DFT-r2SCAN gives Pb2Hf2Y2C3 [P-3m1] (spin polarization neglected) a formation energy of -0.65 eV/atom.
r2SCAN+rVV10 gives CuKSe [Pnma] a formation energy of -0.75 eV/atom.
HSEsol gives In32As2Te15S31 [Cm] (spin polarization neglected) a formation energy of -0.54 eV/atom.
r2SCAN+rVV10 predicts that Al2Be3ZnAg2Te8 [P-4] has a formation energy of -0.41 eV/atom.
DFT-r2SCAN gives TaAl4N5 [P3m1] a formation energy of -1.43 eV/atom.
r2SCAN+U predicts that Mg4CuO5 [C2/m] has a formation energy of -2.57 eV/atom.
DFT-r2SCAN predicts that ThAl2CaO6 [Pmn2_1] has a formation energy of -3.56 eV/atom.
r2SCAN+rVV10 gives CsAsS3 [Immm] a formation energy of -0.63 eV/atom.